formula; symmetry; theory; remark; alloy formation enthalpy from the Fm-3m parent compounds Rb2O and Cs2O [meV/atom]
Cs3RbO2; Pn-3m; DFT (PBEsol); doubtful: the cell and its end members may not have kept one structure; 7.647